{"formula": "gaseous TaClBr3", "case": "name: tribromochlorotantalum", "xc": "binary-encounter-Bethe (BEB) theory on Hartree-Fock orbitals with an ωB97M-V threshold", "remark": "not checked against measurements; Hartree-Fock's electronic state may differ from DFT's", "total electron-impact ionization cross section at 50 eV [Å²]": 17.6, "total electron-impact ionization cross section at 70 eV [Å²]": 18.1, "total electron-impact ionization cross section at 100 eV [Å²]": 17.2, "total electron-impact ionization cross section at 200 eV [Å²]": 13.1, "total electron-impact ionization cross section at 500 eV [Å²]": 7.48, "total electron-impact ionization cross section at 1000 eV [Å²]": 4.48}
{"formula": "stack of Al-doped HfO2/SiO2 on Si(001)", "case": "interface 1, the upper (001) face of Si against SiO2", "xc": "HSE06", "remark": "one small model of the interface; this method missed its lab check", "valence band offset (VBM of Si less that of amorphous SiO2) [eV]": 3.61, "conduction band offset (CBM of amorphous SiO2 less that of Si) [eV]": 2.73}
{"formula": "gaseous Ta(CF3)Cl4", "case": "name: tetrachloro(trifluoromethyl)tantalum", "xc": "ωB97M-V//ωB97X-D3(BJ)", "remark": "not checked against measurements", "vertical ionization energy [eV]": 11.05, "adiabatic ionization energy [eV]": 9.14, "vertical electron affinity [eV]": 2.42, "adiabatic electron affinity [eV]": 2.91, "anion vertical detachment energy [eV]": 3.36}
{"formula": "interstitial F in amorphous InGaZnO4 of low density (4.75 g/cm³)", "case": "at a site where it rests at charge -1 as a fluoride ion, with F bonded to Zn at 1.96 Å, Zn at 2.15 Å, Zn at 2.27 Å, Fermi level at the conduction band minimum, against ½F2", "xc": "HSE06", "remark": "a learned potential made the glass; not checked against measurements; one site in one model", "formation energy (charge -1) [eV]": -3.53}
{"formula": "polar orthorhombic (Pca21) Hf0.5Zr0.5O2 with Ga on 6.25% of the cation sites and compensating vacancies on 1.56% of the O sites", "case": "(001) film at -2% biaxial strain, one quasi-random Hf15Zr15Ga2O63 cell", "xc": "r2SCAN+rVV10", "mean Born effective charge of Ga [e]": 3.52, "mean Born effective charge of Hf [e]": 5.21, "mean Born effective charge of Zr [e]": 5.30, "mean Born effective charge of O [e]": -2.62}
{"formula": "silanol-terminated SiO2(101) in the α-cristobalite structure, αOH = 4.9 OH/nm² (single silanols only)", "case": "reaction O-Hf(NEtMe)3* + H2O + H2O → O-Hf(NEtMe)2(OH)* + HNEtMe + H2O (co-reactant's ligand exchange; following O-H* + Hf(NEtMe)4 → O-Hf(NEtMe)3* + HNEtMe; the grafted Hf is bonded to one O and one OH of the surface), 1.63 nm² simulation cell", "xc": "transition-state theory on HSE06-D3(BJ)//r2SCAN+rVV10", "remark": "r2SCAN+rVV10 missed its lab check on barriers; the products lie above the transition state", "log10 of the rate constant of crossing the barrier in s⁻¹ (from the adsorbed state, 100 °C)": 6.6, "log10 of the rate constant of crossing the barrier in s⁻¹ (from the adsorbed state, 200 °C)": 7.6, "log10 of the rate constant of crossing the barrier in s⁻¹ (from the adsorbed state, 300 °C)": 8.2, "log10 of the rate constant of crossing the barrier in s⁻¹ (from the adsorbed state, 400 °C)": 8.6}
{"formula": "gaseous Fe(C4H6)(CO)2", "case": "name: (butadiene)dicarbonyliron", "xc": "r2SCAN-D4//ωB97X-D3(BJ)", "remark": "a ground state's spin is unsure", "electronic energy of the singlet relative to the triplet [eV]": -0.09}
{"formula": "gas-phase reaction InH2(NHMe) → InH + MeNH2", "xc": "ωB97M-V//PBE0-D3(BJ)", "remark": "not checked against measurements", "activation enthalpy at 298 K (one step) [kJ/mol]": 211.0, "Gibbs energy of activation at 298 K and 1 bar (one step) [kJ/mol]": 209, "Gibbs energy of activation at 500 K and 1 bar (one step) [kJ/mol]": 209, "Gibbs energy of activation at 700 K and 1 bar (one step) [kJ/mol]": 209}
{"formula": "C-doped (21-31) twin boundary in hcp Ru", "case": "GB solute coverage = 1.07 atoms nm⁻²", "xc": "PBEsol", "remark": "the same calculation in r2SCAN missed its lab check", "segregation energy from its most stable site in bulk Ru (negative if bound) (most stable site) [eV]": -1.55}
{"formula": "CN adsorbed on Al/Sc-terminated Al3Sc(111)", "case": "periodic surface cell of 1.16 square nanometres", "xc": "RPBE//rev-vdW-DF2", "remark": "not checked against measurements; the surface itself rearranges; may be far too high, as forms that rebuild the surface were set aside", "mean formation energy per adsorbate (6.9 per nm², against CH4(g), NH3(g) and H2(g)) [eV]": 2.78, "mean formation energy per adsorbate (7.7 per nm², against CH4(g), NH3(g) and H2(g)) [eV]": 2.83, "mean formation energy per adsorbate (8.6 per nm², against CH4(g), NH3(g) and H2(g)) [eV]": 2.92}
{"formula": "gaseous BCl3(thf)", "case": "name: trichloro(tetrahydrofuran)boron", "xc": "r2SCAN-D4//ωB97X-D3(BJ)", "remark": "not checked against measurements", "vertical ionization energy [eV]": 9.59, "adiabatic ionization energy [eV]": 9.36, "adiabatic electron affinity (the anion is rearranged) [eV]": 1.81, "anion vertical detachment energy (the anion is rearranged) [eV]": 4.41}
{"formula": "amorphous oxide of In and Zn in the atomic ratio 1:1", "case": "mean spectrum of 8 random O atoms, melt-quench model no. 4, without defects, 1 eV smearing, energy calibration from the experimental ZnO peak position", "xc": "LAK with a full core hole on r2SCAN geometries", "remark": "such values missed their lab check; a learned potential made the glass", "onset of the O K-edge absorption (where the cross-section reaches 0.25 Mb) [eV]": 531.56, "centroid of the O K-edge absorption (over 528 to 548 eV) [eV]": 538.23, "peak energy of the O K-edge absorption (1st of 2 peaks) [eV]": 534.0, "peak energy of the O K-edge absorption (2nd of 2 peaks) [eV]": 536.7}
{"formula": "antipolar orthorhombic Pbca HfO2 with a zirconium cation fraction of 50%", "case": "zero stress, one Hf16Zr16O64 special quasirandom structure (SQS)", "xc": "r2SCAN+rVV10", "effective coordination number of Zr": 6.8, "mean bond length of Zr [Å]": 2.148, "effective coordination number of Hf": 6.9, "mean bond length of Hf [Å]": 2.136, "effective coordination number of O": 3.5, "mean bond length of O [Å]": 2.140}
{"formula": "calcium-doped HfO2 in the polar Pca2_1 phase, Ca on 3.12% of cation sites with compensating V_O on 1.56% of O sites", "case": "biaxially strained (0%) (001) film, single Hf31CaO63 SQS, coherent polarization reversal through the tetragonal structure", "xc": "LDA", "remark": "the same calculation in r2SCAN+rVV10 missed its lab check; real films switch at far lower fields", "intrinsic coercive field from the path's steepest slope (forward) [MV/cm]": 14.0, "intrinsic coercive field from the path's steepest slope (backward) [MV/cm]": 11.9}
{"formula": "O vacancy in amorphous Ga–Zn–O with a cation ratio Ga:Zn of 1:1", "case": "independent structural model 8 with 162 atoms", "xc": "HISS", "remark": "a learned potential made the glass; not checked against measurements", "long-range migration barrier from the deepest site (charge +2) [eV]": 2.58}
{"formula": "chromium-doped Hf0.5Zr0.5O2 in the polar Pca2_1 phase, Cr on 12.5% of cation sites with compensating V_O on 3.12% of O sites", "case": "zero external stress, one Hf14Zr14Cr4O62 SQS supercell, one domain, index 1 for the long axis and 3 for the polar axis, pointing along P relative to fluorite", "xc": "HSE06", "remark": "not checked against measurements", "piezoelectric constant d33 [pm/V]": -5.0, "piezoelectric constant d31 [pm/V]": -5.6, "piezoelectric constant d32 [pm/V]": -1.0, "piezoelectric constant d15 [pm/V]": -5.7, "piezoelectric constant d24 [pm/V]": 2.9, "piezoelectric constant d33,f of a clamped film (along c) [pm/V]": -6.07}
{"formula": "single Cu adatom on the Mo_0.75W_0.25 top layer of Mo(110)", "xc": "r2SCAN+rVV10", "remark": "not checked against measurements; the added element's arrangement is assumed", "hopping diffusion barrier in the easiest direction [eV]": 0.350}
{"formula": "aluminium", "sg": "Fm-3m, No. 225", "case": "coherent twin boundary on (111), 2% biaxial compressive strain in the plane", "xc": "PBEsol on r2SCAN geometries", "remark": "not checked against measurements", "fault energy [mJ/m²]": 51.2}
{"formula": "Pca2_1 Hf0.5Zr0.5O2(001) ferroelectric capacitor with IrAl(110) top and bottom electrodes in short circuit", "case": "8 cation planes thick, ordered alloy, CsCl-type IrAl strained to fit the film, abrupt single-domain model, polarization counted from cubic fluorite, at the interface that the polarization points away from", "xc": "r2SCAN+rVV10", "remark": "not checked against measurements", "areal density of contacts from the film's O to the electrode's Al [per nm²]": 7.6, "shortest length of contacts from the film's O to the electrode's Al [Å]": 1.75, "mean length of contacts from the film's O to the electrode's Al [Å]": 1.80, "areal density of contacts from the film's O to the electrode's Ir [per nm²]": 6.3, "shortest length of contacts from the film's O to the electrode's Ir [Å]": 2.15, "mean length of contacts from the film's O to the electrode's Ir [Å]": 2.18}
{"formula": "substrate-free Hf0.5Zr0.5O2 film 6 cation layers thick, cut parallel to the (010) plane of the monoclinic P21/c crystal", "case": "alternating Hf/Zr layers, coverage of 1 NH3 per 27 Å² surface cell on each side", "xc": "HSE06 on r2SCAN+rVV10 geometries", "remark": "not checked against measurements; sensitive to the arrangement of H; the k-mesh can miss a band edge", "ionisation energy (face with the higher vacuum level) [eV]": 6.95, "ionisation energy (face with the lower vacuum level) [eV]": 6.90, "electron affinity (face with the higher vacuum level) [eV]": 1.86, "electron affinity (face with the lower vacuum level) [eV]": 1.81, "calculated band gap (counting any surface states) [eV]": 5.09}
{"formula": "bare monoclinic WO3(001)", "case": "ordered monolayer of the alcohol C18H38O (R-OH → RO* + H*, R = octadecyl, H* on a surface anion), 3.69 molecules per nm², 2 per cell", "xc": "rev-vdW-DF2", "remark": "not checked against measurements; protons moved, so the layer isn't quite the equation's product", "reaction energy per molecule (from the uncoated surface and the gas, negative if favourable) [eV]": -2.66, "reaction energy per area (from the uncoated surface and the gas, negative if favourable) [eV/nm²]": -9.8}
{"formula": "bare Cu(111)", "case": "reaction Hf(OtBu)4 → C16H35HfO4* + H* (by C-H scission; Hf(OtBu)4 = tetrakis(tert-butoxo)hafnium) at a full inhibitor layer of aniline (bound by aniline → C6H6N* + ½ H2; 5.4 per nm²), 1.48 nm² cell, gas at 10 Pa", "xc": "transition-state theory on r2SCAN+rVV10", "remark": "not checked against measurements; a surface atom is drawn up, over an unknown barrier; from a constrained structure, not a true saddle; the final products' energy is unknown; with estimated vibrations", "log10 of the net rate per site in s⁻¹, ignoring competing reactions (150 °C)": -38.9, "log10 of the net rate per site in s⁻¹, ignoring competing reactions (250 °C)": -32.5, "log10 of the net rate per site in s⁻¹, ignoring competing reactions (350 °C)": -28.2}
{"formula": "gaseous IrMeCl⁺", "case": "triplet, cation of: chloro(methyl)iridium", "xc": "ωB97X-D3(BJ)", "Hirshfeld charge on the Ir atom [e]": 0.68, "Hirshfeld charge on the methyl ligand [e]": 0.21, "Hirshfeld charge on the Cl atom [e]": 0.11, "Hirshfeld spin population on the Ir atom": 1.69, "Hirshfeld spin population on the methyl ligand": 0.04, "Hirshfeld spin population on the Cl atom": 0.27}
{"formula": "pair of neutral Mg and Rb atoms in vacuum", "case": "lowest potential curve found, separated-atom asymptote set to zero", "xc": "scalar-relativistic Hartree-Fock", "remark": "not checked against measurements", "interaction energy (0.2 Å apart) [eV]": 8478.0, "interaction energy (0.25 Å apart) [eV]": 5309.8, "interaction energy (0.3 Å apart) [eV]": 3471.0, "interaction energy (0.35 Å apart) [eV]": 2367.2, "interaction energy (0.4 Å apart) [eV]": 1684.2, "interaction energy (0.45 Å apart) [eV]": 1244.0}
{"formula": "a-In–Ga–Zn–O with cation ratio In:Ga:Zn = 2:1:1", "case": "O atom (bonded to 1 In and 2 Ga; 4.00 Å from the defect) at an O vacancy holding two H (charge 0; as two H on metals; the missing O was bonded to 3 In and 1 Zn; nearest metals In at 2.0 Å, In at 2.2 Å, In at 2.3 Å, Zn at 3.1 Å and Ga at 3.6 Å)", "xc": "r²SCAN", "remark": "such values missed their lab check; a learned potential made the glass", "quadrupole coupling C_Q of ¹⁷O [MHz]": 5.73, "field-gradient asymmetry η": 0.23}
{"formula": "Ga on Hf's site near the interface of amorphous HfO2 on amorphous InGaZn4O7", "case": "0.7 Å into the amorphous HfO2 from interface 1, at a site bonded to 5 O, Fermi level at the VBM of amorphous InGaZn4O7, against α-Ga and hcp Hf", "xc": "HSE06", "remark": "one site in one model; a hybrid's energy for a metal is a doubtful reference; not checked against measurements", "formation energy (charge +1) [eV]": 4.85, "formation energy (charge 0) [eV]": 6.35, "formation energy (charge -1) [eV]": 7.42}
{"formula": "gas-phase ion-pair dissociation e⁻ + GeBrI → GeI⁺ + Br⁻ + e⁻", "xc": "r2SCAN-D4//ωB97X-D3(BJ)", "remark": "not checked against measurements", "thermochemical threshold energy at 0 K [eV]": 7.40}
{"formula": "PdAl", "sg": "P213", "xc": "r2SCAN + Boltzmann transport", "remark": "this method missed its lab check", "phonon-limited resistivity at 295 K [μΩ cm]": 13.1, "phonon-limited resistivity at 373 K [μΩ cm]": 17.0, "phonon-limited resistivity at 673 K [μΩ cm]": 31.4}
{"formula": "bixbyite diindium trioxide", "case": "Ca_In, charge +1, spin 1, on the In site with 6 O at a mean 2.18 Å, about Ci symmetry, nucleus: In with 6 O at 2.11 to 2.24 Å, 2.23 Å from the atom with the most spin, mean of 2 alike", "xc": "DD-PBE0 on HSE06 geometries", "remark": "a lower, rearranged state exists", "quadrupole coupling eQVzz/h of ¹¹⁵In [MHz]": 178, "net spin on the atom (in its Voronoi cell) [electrons]": -0.006}
{"formula": "gaseous GaC4Cl2H10N in the saturated vapor over solid Ga2(NHtBu)2Cl4", "case": "molecular crystal, space group P21/c, 2 formula units per primitive cell", "xc": "PBE0-D4//rev-vdW-DF2", "remark": "the same calculation in rev-vdW-DF2 missed its lab check on differences between like compounds; melting and decomposition are ignored; this method overstates metal-organics' vapor pressures, on average over tenfold; a very soft mode may overstate the entropy and pressure", "mole fraction (at the temperature where the vapor pressure is 1 Torr)": 3.8e-09}
{"formula": "alpha-gallium mononitride", "case": "Au_i, M_tot = 0 μ_B at q = +1, M_tot = 1 μ_B at q = 0, metastable state at q = +1", "xc": "r²SCAN", "remark": "such energies were too low in their lab check", "vertical photoionization energy (electron release from charge 0) [eV]": 0.86, "vertical emission energy if radiative (hole capture at charge 0) [eV]": 1.50}
{"formula": "a-In–Ga–Zn–O with cation ratio In:Ga:Zn = 1:4:1", "case": "metal with a share of the trapped electrons at interstitial H (charge -1; with two electrons trapped on metals)", "xc": "LAK ΔSCF on r2SCAN geometries", "remark": "not checked against measurements; a learned potential made the glass; some sites may ionize in a larger cell; most sites include a lasting rearrangement of the glass; most sites are probably less stable than at charge +1", "scatter (1σ) of the core-level In 3d binding-energy shift (over 9 sites where that is In) [eV]": 0.30}